First-principles data

Cu3Au-type Ni3In(311) surface, d_slab = 4.4 Å; PBEsol+DMFT; largest local d moment surviving at long times in the paramagnet: 0.408 μB; maximum short-time (τ = 0) d-shell moment: 1.018 μB; quasiparticle mass renormalisation: 2.262
Au-Cu-Zn compound AuCu2Zn (space group P4/mmm, no. 123), In_Zn, 1-in-8 replacement; r2SCAN; DOS within ~0.4 eV of EF: 0.292 states/eV per atom
Ti-Rh-Ga compound TiRh5Ga4 (space group P4/mmm, no. 123), (101) surface, d_slab = 11.5 Å; r2SCAN; calculated band gap: 0.00 eV
Hf2CuGe (space group P21/m), (010) surface, 7.5 Å film; r2SCAN+D3(BJ)-ATM; DOS within ~0.2 eV of EF: 0.636 states/eV per atom
ScAs3S6 (space group P21/m, no. 11), Si_As (site 3 of 3), 1-in-12 replacement; r2SCAN+D3(BJ); cell length a: 10.87 Å; b-axis lattice constant: 3.506 Å; lattice constant c: 11.58 Å; mean distance between the dopant and its 5 nearest neighbours: 2.356 Å; per-atom volume change ΔV/V0: 0.402 %
L12 titanium trialuminide (space group Pm-3m, no. 221), Pb_Ti, 1-in-8 replacement; HSE06; ΔE_sub: 4.14 eV
ZrVGe (space group I4/mmm), (001) surface, 21.6 Å film; r2SCAN+rVV10; DOS within ~0.2 eV of EF: 0.536 states/eV per atom
Cu6InGa (space group P-6m2), neutral Ga-on-Cu antisite (site 2 of 2), 24-atom cell; r2SCAN+D4; DOS within ~0.4 eV of EF: 0.284 states/eV per atom
tantalum tin selenide (Ta2SnSe4) (space group Cm, no. 8), Ta_Se^{0} (3-fold site), 35-site supercell, all Δμ = 0 relative to the elemental phases; BEEF-vdW (remark: doubtful: it includes the strain energy of another functional's geometry); formation energy E_f: 3.59 eV
V2Mo, (110) film, about 11 Å thick, with Nb for the outermost V; rev-vdW-DF2; workfunction: 5.08 eV
Ta-Ru-Ni compound TaRuNi4 (space group F-43m, no. 216), V_Ni^{0}, 24-site supercell, all Δμ = 0 relative to the elemental phases; PBEsol; formation energy E_f: 1.73 eV
ordered Sn0.6Si0.4 (space group Cm, no. 8), Ge_Si (next to 1 Si and 3 Sn), 1-in-12 replacement; r2SCAN; cell length a: 7.453 Å; b-axis lattice constant: 21.74 Å; lattice constant c: 4.312 Å; mean distance between the dopant and its 4 nearest neighbours: 2.598 Å; per-atom volume change ΔV/V0: 0.413 %
Sc-Pd-Ag compound ScPd2Ag (space group P4/mmm, no. 123), Pd_Ag^{0}, 32-atom supercell; r2SCAN; DOS within ~0.4 eV of EF: 0.140 states/eV per atom
CsCo3O6 (space group C2/m), (100) surface, 9.4 Å film; HISS (remark: doubtful: the run may have ended in a false, metastable or unconverged electronic or spin state); maximum local spin moment: 1.174 μB
Ir2PtNiAl4 (space group P4mm), Zn substituting for Ir (8-fold site), 1 in 8; r2SCAN+rVV10; DOS within ~0.4 eV of EF: 0.287 states/eV per atom
Mo (space group Pm-3n), (001) surface, 10.6 Å film; MS0 (remark: doubtful: it includes the strain energy of another functional's geometry); surface energy σ: 3.12 J/m2; vs experiment: Mo (phase not stated): mean surface energy = 2.63 J/m² (at melting point, in vacuum, zero creep)
Ta-W compound Ta4W5 (space group I4/mmm, no. 139); PET-OMat-S (machine-learned potential); bulk modulus B: 240 GPa
calcium bismuth sulfide (CaBi2S4), V_Bi^{0} in a sheet, 28-site supercell, all Δμ = 0 relative to the elemental phases; PBEsol (remark: doubtful: a reported test of magnetic order or of stability may not show what is said of it); formation energy E_f: 2.73 eV
Ba-Sr-In compound Ba3Sr2In4 (space group P-3m1, no. 164), (10-11) surface, d_slab = 18.4 Å; r2SCAN+D3(BJ)-ATM; surface energy σ: 0.64 J/m2
L21 ScNi2Ga(110) surface, d_slab = 10.5 Å; r2SCAN; DOS within ~0.2 eV of EF: 0.658 states/eV per atom
Ta-Rh-Pt compound Ta5RhPt4 (space group P4/mmm, no. 123), (110) surface, d_slab = 7.9 Å; AM05; workfunction: 4.20 eV
ordered In0.5Ga0.5As0.75Sb0.25(010) surface (space group Cm, no. 8), d_slab = 4.2 Å; PBEsol; ionisation energy: 5.11 eV
KGaSb4 (space group Pnma), Al substituting for Ga, 1 in 8; r2SCAN; ΔE_sub: -0.01 eV
AuAg3 (space group Cmcm); rMS-RPBEl; DOS within ~0.2 eV of EF: 0.307 states/eV per atom